crystal	system	method	remark	result
gas-phase reaction HfCpCl3 + Si(NH2)4 → Hf(NH2)Cl3 + Si(NH2)3(cyclo[CHCHCHCHCH])	second reactant: a molecular model of an amino group; surface modeled: silicon nitride	ωB97M-V//ωB97X-D3(BJ)	not checked against measurements	Δ<sub>r</sub>H(298 K) 144.9 kJ mol⁻¹; Gibbs free energy change for the reaction at 100 °C and 1 bar 122.2 kJ mol⁻¹; Gibbs free energy change for the reaction at 200 °C and 1 bar 116.6 kJ mol⁻¹; Gibbs free energy change for the reaction at 300 °C and 1 bar 111.0 kJ mol⁻¹; Gibbs free energy change for the reaction at 400 °C and 1 bar 105.5 kJ mol⁻¹
vapor-phase ligand metathesis of MoCl<sub>5</sub> with SiH<sub>2</sub>Cl<sub>2</sub> giving MoHCl<sub>4</sub> and SiHCl<sub>3</sub>	-	r²SCAN-D4//ωB97X-D3(BJ)	not checked against measurements	Δ<sub>r</sub>H(298 K) -26.0 kJ mol⁻¹
gas-phase reaction Hf(NMe2)3(NEt2) → HfH(NMe2)3 + EtN=CHMe	-	PBE0-D3(BJ)	not checked against measurements	ΔH<sub>rxn</sub> at 298 K 177.9 kJ mol⁻¹; ΔS of reaction at T = 298 K and p = 1 bar 186 J/(mol K)
the gas-phase ligand exchange RhCl3 + AlH(CH3)2 → RhHCl2 + Al(CH3)2Cl	-	r²SCAN-D4//ωB97X-D3(BJ)	not checked against measurements; a ground state's spin is unsure	Δ<sub>r</sub>H(298 K) -198.1 kJ mol⁻¹
gas-phase reaction IrO2 → Ir + O2	-	r²SCAN-D4//PBE0-D3(BJ)	not checked against measurements; spin-orbit coupling is treated only roughly	Δ<sub>r</sub>H(298 K) 483.9 kJ mol⁻¹
gas-phase ligand exchange Pt(MeCp)(CH3)3 + AlH3 → PtH(MeCp)(CH3)2 + AlH2(CH3)	-	ωB97M-V//ωB97X-D3(BJ)	not checked against measurements	Δ<sub>r</sub>H(298 K) -59.8 kJ mol⁻¹; Gibbs free energy change for the reaction at 100 °C and 1 bar -69.8 kJ mol⁻¹; Gibbs free energy change for the reaction at 200 °C and 1 bar -72.6 kJ mol⁻¹; Gibbs free energy change for the reaction at 300 °C and 1 bar -75.3 kJ mol⁻¹; Gibbs free energy change for the reaction at 400 °C and 1 bar -78.1 kJ mol⁻¹
the gas-phase reaction WCl5 + cyclo[NHSiH2NHSiH2] → W(cyclo[NSiH2NHSiH2])Cl4 + HCl	second reactant: a molecular model of a silazane ring of two Si; surface modeled: silicon nitride	ωB97M-V//ωB97X-D3(BJ)	not checked against measurements; a structure keeps a stray imaginary mode; strong spin-orbit coupling is left out	Δ<sub>r</sub>H(298 K) -52.9 kJ mol⁻¹; Gibbs free energy change for the reaction at 100 °C and 1 bar -44.1 kJ mol⁻¹; Gibbs free energy change for the reaction at 200 °C and 1 bar -41.4 kJ mol⁻¹; Gibbs free energy change for the reaction at 300 °C and 1 bar -38.7 kJ mol⁻¹; Gibbs free energy change for the reaction at 400 °C and 1 bar -36.0 kJ mol⁻¹
vapor-phase ligand metathesis of SiH<sub>2</sub>Cl<sub>2</sub> with AlI<sub>3</sub> giving SiHCl<sub>2</sub>I and AlHI<sub>2</sub>	-	r²SCAN-D4//ωB97X-D3(BJ)	not checked against measurements	Δ<sub>r</sub>H(298 K) 63.4 kJ mol⁻¹
gas-phase reaction InCl3 + H2S → InCl2(SH) + HCl	-	ωB97M-V//PBE0-D3(BJ)	not checked against measurements	ΔH<sub>rxn</sub> at 298 K 16.6 kJ mol⁻¹; reaction Gibbs free energy at 298 K and 1 bar 15 kJ mol⁻¹; reaction Gibbs free energy at 500 K and 1 bar 14 kJ mol⁻¹; reaction Gibbs free energy at 700 K and 1 bar 12 kJ mol⁻¹
gas-phase reaction Zn(C2H5)I → Zn(C2H5) + I	-	ωB97M-V//PBE0-D3(BJ)	not checked against measurements	Δ<sub>r</sub>H(298 K) 323.1 kJ mol⁻¹
gas-phase reaction Si(CH3)3(NHSi(CH3)3) + SiCl(OSiH3)3 → SiCl(CH3)3 + Si(CH3)3(NHSi(OSiH3)3)	second reactant: a molecular model of a chloride; surface modeled: silica	PW6B95-D3(BJ)//ωB97X-D3(BJ)	not checked against measurements	Δ<sub>r</sub>H(298 K) -34.3 kJ mol⁻¹
gas-phase reaction SiF3(NHtBu) → SiF3(NH2) + Me2C=CH2	-	ωB97M(2)//PBE0-D3(BJ)	not checked against measurements	ΔH<sub>rxn</sub> at 298 K 68.0 kJ mol⁻¹
gas-phase reaction MoOF4 + Si(NH2)4 → MoO(NH2)F3 + SiF(NH2)3	second reactant: a molecular model of an amino group; surface modeled: silicon nitride	CCSD(T)//ωB97X-D3(BJ)	not checked against measurements	Δ<sub>r</sub>H(298 K) -52.4 kJ mol⁻¹
gas-phase oxidative addition Ru(cod)(CO)2 + SiH4 → RuH(SiH3)(cod)(CO)2	cod: 1,5-cyclooctadiene	r²SCAN-D4//ωB97X-D3(BJ)	the same calculation in ωB97M-V missed its lab check on transition metals' reaction enthalpies; the path may end in a higher isomer of the product	Δ<sub>r</sub>H(298 K) -110.1 kJ mol⁻¹
gas-phase reaction WCl5 + SiH(OSiH3)3 → WHCl4 + SiCl(OSiH3)3	second reactant: a molecular model of a hydride; surface modeled: silica	PBE0-D3(BJ)//ωB97X-D3(BJ)	not checked against measurements; strong spin-orbit coupling is left out	Δ<sub>r</sub>H(298 K) -19.4 kJ mol⁻¹
gas-phase reaction NbH3Cp2 → NbH3Cp + Cp	-	ωB97M-V//PBE0-D3(BJ)	not checked against measurements	Δ<sub>r</sub>H(298 K) 461.8 kJ mol⁻¹